Formula	Symmetry	Case	Functional	Remark	Result
ordered PbS0.25Se0.75	No. 11	-	r²SCAN	-	volume per atom 29 Å^3/atom
Sc2Zr2Se3S3	Pm	-	SevenNet-0 (machine-learned potential)	-	bulk modulus K 32 GPa
CdBr2	R-3m	sheet, 2 layers	r²SCAN+rVV10	-	calculated min. direct gap 3.719 eV
HfSb2(101) slab	No. 140	11.3 Å film	HSE	-	calculated E_gap 0.0 eV
VAu3	I4/mmm	-	PBEsol+DMFT	-	largest screened d-shell local moment in the paramagnetic phase 3.039 μB; max. d-shell μ_inst 3.276 μB
ordered GaAs0.625Sb0.375	No. 81	neutral gallium antisite on the antimony site (GaSb) (site 1 of 2), 32-atom cell, from the pure elements	GGA-PBEsol	doubtful	E_f 1.2 eV
ZrAu3(100) slab	No. 59	4.8 Å film	GGA-PBEsol	-	specific surface energy 1.3 J/m²
L21 MnCo2Al	-	copper dopant on a cobalt site (CuCo), 6.25% Cu	mBEEF	-	D(E) averaged from about 0.4 eV below to about 0.4 eV above E_F 0.522 states/eV per atom; spin polarization ratio near the Fermi energy 46.31 %; net μ_spin per cell 34.18 μB; highest spin magnetic moment among all atomic sites 3.013 μB
Cs2OsCl5Br	I4mm	(100) surface, 3.6 Å film	r²SCAN	-	⟨d_NN⟩ 2.616 Å; film thickness t from the outermost nuclear positions 3.327 Å; minimum interatomic distance 2.346 Å
MgHgSeTe	No. 25	phosphorus dopant on a tellurium site (PTe), 1 in 8	r²SCAN	-	unit-cell parameter a 4.437 Å; b-axis lattice constant 4.405 Å; c-axis lattice parameter 6.231 Å; mean distance between the dopant and its 4 nearest neighbours 2.477 Å; per-atom volume change ΔV/V_0 -2.048 %
InGaAlSb3	No. 3	thallium dopant on a gallium site (TlGa), 1 in 4	HSE	-	calculated largest eigenvalue gap in the neighborhood of the Fermi level 0.724 eV; calculated HOMO-LUMO gap 0.724 eV
RhPt5	No. 123	palladium dopant on a platinum site (PdPt) (site 3 of 3), 1 in 45	HSE	-	energy of substitution 0.1 eV
Ba2AlTe4	No. 11	neutral aluminum vacancy (VAl), 28-atom cell	GGA-PBEsol	doubtful	D(E) averaged from about 0.4 eV below to about 0.4 eV above E_F 0.615 states/eV per atom
Fe3Al2B2(100) slab	No. 65	4.3 Å film	HSE	doubtful	workfunction 4.2 eV
Sn2BiSbTe5	Cm	(010) surface, 6.2 Å film	TM	-	calculated E_gap 0.9 eV
L10 AuCu(101) slab	No. 123	6.6 Å film	GGA-PBEsol	-	D(E) averaged from about 0.2 eV below to about 0.2 eV above E_F 0.318 states/eV per atom
In6GaP4As3	No. 8	tin dopant on an arsenic site (SnAs) (next to 4 In), 1 in 9	HSE	-	calculated HOMO-LUMO gap 0.000 eV
Fe3Co2Ga3	No. 160	neutral cobalt antisite on the gallium site (CoGa) (site 3 of 3), 48-atom cell, from the pure elements	vdW-DF2	doubtful: it includes the strain energy of another functional's geometry	E_f 0.1 eV
Rb2TeBr2Cl2I2	No. 12	-	r²SCAN	-	formation energy per atom -1.3 eV per atom
In2GaAlP4	No. 7	neutral indium antisite on the phosphorus site (InP) (next to 1 Al, 2 Ga and 1 In), 32-atom cell, from the pure elements	MACE-MPA-0 (machine-learned potential)	-	E_f 1.7 eV
Cu2ZnSiSSe3	No. 1	-	r²SCAN+SOC	-	calculated largest eigenvalue gap in the neighborhood of the Fermi level 0.991 eV; calculated HOMO-LUMO gap 0.991 eV
Hf2CSn	No. 166	neutral hafnium interstitial (Hf_i), 28-atom cell	GGA-PBEsol	-	D(E) averaged from about 0.4 eV below to about 0.4 eV above E_F 0.455 states/eV per atom
Nb4SnC2P(11-20) slab	No. 187	6.5 Å film	GGA-PBEsol	-	calculated E_gap 0.0 eV
Sr3Pd7Al2	No. 12	neutral palladium antisite on the aluminum site (PdAl), 36-atom cell, from the pure elements	GGA-PBEsol	-	E_f 1.5 eV
Au7Ag5	No. 12	neutral silver vacancy (VAg) (next to 2 Ag and 10 Au), 36-atom cell, Au-rich	r²SCAN-L	doubtful: it includes the strain energy of another functional's geometry	E_f 0.4 eV
MgHf4InN2	No. 187	-	HSE	-	calculated E_gap 0.0 eV
KICl2(11-20) slab	No. 194	12.5 Å film	LDA	-	ionization energy 5.6 eV
Ti3MoZn2	No. 65	-	SevenNet-0 (machine-learned potential)	-	bulk modulus K 141 GPa
SrHfP2	No. 160	tellurium dopant on a phosphorus site (TeP) (6-fold site), 1 in 14	OFR2	doubtful: it includes the strain energy of another functional's geometry	energy of substitution 0.3 eV
RhCo4(101) slab	No. 139	10.1 Å film	PBEsol+DMFT	-	calculated E_gap 0.0 eV
Ba4Sn3O10	I4/mmm	Bi substituting for Sn (site 1 of 2), 1 in 6	GGA-PBEsol	-	calculated HOMO-LUMO gap 0.000 eV
Mn3Co(100) slab	No. 139	3.5 Å film	MACE-MPA-0 (machine-learned potential)	-	specific surface energy 2.3 J/m²